- ordered CdS<sub>0.6</sub>Se<sub>0.4</sub> (11-20) [R3m, #160], 6.4-Å-thick slab: GGA-PBE ionization energy 5.79 eV
- BiTeI [P3m1, #156], 2D sheet, 3-layer stack: r2SCAN+D3(BJ) (remark: doubtful) ionization energy 6.16 eV
- ordered Hf<sub>0.5</sub>Ti<sub>0.5</sub>O<sub>2</sub> (110) [I4<sub>1</sub>/amd, #141], 7.2-Å-thick slab: GGA-PBE ionization energy 7.51 eV
- corundum-type In<sub>2</sub>O<sub>3</sub> (0001) [R-3c, #167], 14.6-Å-thick slab: GGA-PBEsol ionization energy 6.42 eV [observed: In2O3 (Ia-3): ionisation energy 8.15 eV]
- HfZr2SeS5, sheet: GGA-PBEsol ionization energy 6.18 eV
- ordered MgTe<sub>0.25</sub>Se<sub>0.75</sub> (11-20) [R3m, #160], 6.5-Å-thick slab: SCAN ionization energy 5.92 eV
- rutile-type SiO<sub>2</sub> (100), 10.6-Å-thick slab: r²SCAN ionization energy 9.07 eV [observed: SiO2 (amorphous): ionisation energy 9.4 eV]
- HfO2 [P42/nmc], (100) surface, 5.3 Å film: GGA-PBEsol ionization energy 4.62 eV
- AlBN<sub>2</sub>, film, in (11-20) orientation,, thickness t ≈ 7 Å: HSE06@PBE ionization energy 5.83 eV
- In2Ga3As5 [Imm2], (100) surface, 8.4 Å film: rSCAN ionization energy 5.24 eV
- Mo<sub>3</sub>SeS<sub>5</sub>, 2D sheet: HSE06@PBE (remark: doubtful) ionization energy 6.09 eV
- columbite-type SnO<sub>2</sub> (001), 7.9-Å-thick slab: HSE06@PBE ionization energy 8.53 eV [observed: SnO2 (P42/mnm): ionisation energy 7.9 eV (valence band maximum relative to vacuum)]
- ordered Zr<sub>0.5</sub>Ti<sub>0.5</sub>O<sub>2</sub> (001) [P2<sub>1</sub>, #4], 10.3-Å-thick slab: r2SCAN+rVV10 ionization energy 4.47 eV
- Ge3Si [R3m], (11-20) surface, 12.0 Å film, hydrogen-capped: GGA-PBEsol ionization energy 4.31 eV
- AlGaO<sub>3</sub> (11-20) [R3c, #161], 4.9-Å-thick slab: LDA ionization energy 7.11 eV
- CdI2-type HfSe<sub>2</sub>, 2D sheet, 4-layer stack: LDA ionization energy 5.66 eV
- ordered Si<sub>0.5</sub>Ge<sub>0.5</sub> (11-20) [P-3m1, #164], 5.9 Å film with H-terminated surfaces: GGA-PBE ionization energy 5.08 eV
- BP [P6<sub>3</sub>/mmc, #194], 2D sheet, 4-layer stack: rVV10 ionization energy 5.23 eV
- berndtite (SnS<sub>2</sub>) [P-3m1, #164], 2D sheet, 2-layer stack: LDA+SOC ionization energy 6.90 eV [observed: SnS2 (P-3m1): ionisation energy 6.54 eV]
- ordered Mg<sub>0.25</sub>Cd<sub>0.25</sub>Zn<sub>0.5</sub>S (11-20) [P3m1, #156], 7.8-Å-thick slab: PBE+D3(BJ) ionization energy 6.18 eV
- wolframite-type manganese tungstate, (001)-oriented surface, 5.0 Å film: GGA-PBEsol ionization energy 5.81 eV
- MoO3-II [P21/m], sheet, 2 layers: WC ionization energy 8.47 eV [observed: MoO3 (Pnma): ionisation energy 9.5 eV]
- InGaZnO<sub>4</sub> (11-20) [R3m, #160], 8.2-Å-thick slab: r²SCAN ionization energy 6.22 eV
- ordered Cd<sub>0.5</sub>Zn<sub>0.5</sub>Se (11-20) [P3m1, #156], 10.3-Å-thick slab: r²SCAN ionization energy 5.99 eV
- Hf<sub>2</sub>ZrS<sub>4</sub>Te<sub>2</sub>, neutral Zr-on-Hf antisite defect (ZrHf) in a sheet, calculated in a cell of 36 atoms: r²SCAN ionization energy 5.88 eV
- HfSSe [P3m1, #156], 2D sheet, 1 layer thick: GGA-PBE ionization energy 5.86 eV
- Ag2O3 [Fdd2], (010) surface, 12.9 Å film: PBE+D4 ionization energy 6.64 eV
- PtS<sub>2</sub> [P-3m1, #164], 2D sheet, 2-layer stack: PBE+D3(BJ) ionization energy 5.51 eV
- ordered In<sub>0.25</sub>Al<sub>0.75</sub>N (010) [Cm, #8], 6.4-Å-thick slab: GGA-PBEsol ionization energy 5.65 eV
- α-Al<sub>2</sub>O<sub>3</sub> (0001) [R-3c, #167], 6.6-Å-thick slab: GGA-PBE ionization energy 6.84 eV
- SnO [Pmn2<sub>1</sub>, #31], 2D sheet, 4-layer stack: PBE+D3(BJ) ionization energy 4.88 eV [observed: SnO (P4/nmm): ionisation energy 4.65 eV (film, p-type, measured in air, photoelectron spectroscopy in air)]
- ferroelectric orthorhombic ZrO<sub>2</sub> (100), 10.5-Å-thick slab: r²SCAN ionization energy 7.64 eV